Formula	Space group	Method	Result
V3MoMn4	Pmmm	DFT-r2SCAN	mean Bader charge (V) 0.61 e; mean Bader charge (Mo) -0.17 e; mean Bader charge (Mn) -0.41 e
Ca9Ga10Nb2Si6O42	P1	DFT-r2SCAN	mean Bader charge (Ca) 1.66 e; mean Bader charge (Ga) 1.98 e; mean Bader charge (Nb) 2.89 e; mean Bader charge (Si) 3.30 e; mean Bader charge (O) -1.44 e
Nb7As4	C2/m	DFT-r2SCAN	mean Bader charge (Nb) 0.80 e; mean Bader charge (As) -1.40 e
C10H22MgN4O16P4	P-1	r2SCAN+rVV10	mean Bader charge (N) -1.35 e; mean Bader charge (H) 0.41 e; mean Bader charge (Mg) 1.79 e; mean Bader charge (C) 0.33 e; mean Bader charge (P) 3.62 e; mean Bader charge (O) -1.45 e
ZnMgLaSr	F-43m	DFT-r2SCAN	mean Bader charge (Sr) 1.19 e; mean Bader charge (La) 0.84 e; mean Bader charge (Mg) -0.62 e; mean Bader charge (Zn) -1.41 e
CaSn3	P4mm	DFT-r2SCAN	mean Bader charge (Ca) 1.34 e; mean Bader charge (Sn) -0.45 e
SnCuDy3S7	P6_3	DFT-r2SCAN	mean Bader charge (Dy) 1.99 e; mean Bader charge (Cu) 0.38 e; mean Bader charge (Sn) 1.62 e; mean Bader charge (S) -1.14 e
Ni(IO3)2·2H2O	Pbca	r2SCAN+rVV10	mean Bader charge (Ni) 1.35 e; mean Bader charge (H) 0.63 e; mean Bader charge (I) 2.70 e; mean Bader charge (O) -1.16 e
SrP3	C2/m	DFT-r2SCAN	mean Bader charge (Sr) 1.46 e; mean Bader charge (P) -0.49 e
ZrAtBr2	Ama2	r2SCAN+rVV10	mean Bader charge (Zr) 1.74 e; mean Bader charge (At) -0.46 e; mean Bader charge (Br) -0.64 e
Na2C2O4	P21/c	DFT-r2SCAN	mean Bader charge (Na) 0.90 e; mean Bader charge (C) 1.74 e; mean Bader charge (O) -1.32 e
GeVS2	P6_3/mmc	DFT-r2SCAN	mean Bader charge (Ge) 0.34 e; mean Bader charge (V) 1.42 e; mean Bader charge (S) -0.88 e
Ca2SrS3	Immm	DFT-r2SCAN	mean Bader charge (Sr) 1.51 e; mean Bader charge (Ca) 1.53 e; mean Bader charge (S) -1.52 e
Sr2FeRhO6	Fm-3m	r2SCAN+U	mean Bader charge (Sr) 1.64 e; mean Bader charge (Fe) 1.93 e; mean Bader charge (Rh) 1.82 e; mean Bader charge (O) -1.17 e
Tl3ScB2O6	P-3m1	DFT-r2SCAN	mean Bader charge (Tl) 0.73 e; mean Bader charge (Sc) 2.18 e; mean Bader charge (B) 2.40 e; mean Bader charge (O) -1.53 e
CaSbF5	C2/c	DFT-r2SCAN	mean Bader charge (Ca) 1.71 e; mean Bader charge (Sb) 2.29 e; mean Bader charge (F) -0.80 e
CaTiWO6	P-31c	DFT-r2SCAN	mean Bader charge (Ca) 1.68 e; mean Bader charge (Ti) 2.34 e; mean Bader charge (W) 3.15 e; mean Bader charge (O) -1.20 e
HfCrAgS4	Cm	DFT-r2SCAN	mean Bader charge (Ag) 0.54 e; mean Bader charge (Cr) 1.40 e; mean Bader charge (Hf) 2.24 e; mean Bader charge (S) -1.04 e
BiY8As3Te4	R-3m	r2SCAN+rVV10	mean Bader charge (Y) 1.72 e; mean Bader charge (Bi) -1.77 e; mean Bader charge (As) -2.03 e; mean Bader charge (Te) -1.47 e
IrRh3Y4	P4/mmm	DFT-r2SCAN	mean Bader charge (Y) 1.63 e; mean Bader charge (Rh) -1.52 e; mean Bader charge (Ir) -1.97 e
CrRu2Sb	Fm-3m	DFT-r2SCAN	mean Bader charge (Ru) -0.64 e; mean Bader charge (Cr) 0.90 e; mean Bader charge (Sb) 0.37 e
ZnLiI3	P-1	r2SCAN+rVV10	mean Bader charge (Li) 0.89 e; mean Bader charge (Zn) 0.81 e; mean Bader charge (I) -0.57 e
RbKIn2Cl4	P2/m	r2SCAN+rVV10	mean Bader charge (Rb) 0.84 e; mean Bader charge (K) 0.85 e; mean Bader charge (In) 0.78 e; mean Bader charge (Cl) -0.81 e
InPd8Ba3	R3m	DFT-r2SCAN	mean Bader charge (Ba) 1.17 e; mean Bader charge (Pd) -0.49 e; mean Bader charge (In) 0.45 e
Ga2Pd2Ba	I4/mmm	DFT-r2SCAN	mean Bader charge (Ba) 1.27 e; mean Bader charge (Pd) -0.91 e; mean Bader charge (Ga) 0.28 e
Sn2Sr3Ge2	Immm	DFT-r2SCAN	mean Bader charge (Sr) 1.34 e; mean Bader charge (Sn) -1.06 e; mean Bader charge (Ge) -0.95 e
GaTi3C	P4/mbm	DFT-r2SCAN	mean Bader charge (Ti) 1.32 e; mean Bader charge (Ga) -1.65 e; mean Bader charge (C) -2.32 e
La2ZrPt4Ge3	P-4m2	DFT-r2SCAN	mean Bader charge (La) 1.61 e; mean Bader charge (Zr) 1.56 e; mean Bader charge (Pt) -1.27 e; mean Bader charge (Ge) 0.10 e
GaZnAu3Cu	P2_1/m	DFT-r2SCAN	mean Bader charge (Cu) 0.14 e; mean Bader charge (Au) -0.46 e; mean Bader charge (Zn) 0.59 e; mean Bader charge (Ga) 0.64 e
Zn3MgSc	Cmcm	DFT-r2SCAN	mean Bader charge (Sc) 1.50 e; mean Bader charge (Mg) 1.47 e; mean Bader charge (Zn) -0.99 e
Ni2Ca3Ge4	C2/m	DFT-r2SCAN	mean Bader charge (Ca) 1.36 e; mean Bader charge (Ni) -0.47 e; mean Bader charge (Ge) -0.79 e
NpLi2Se3	Cmmm	DFT-r2SCAN	mean Bader charge (Li) 0.90 e; mean Bader charge (Np) 1.93 e; mean Bader charge (Se) -1.24 e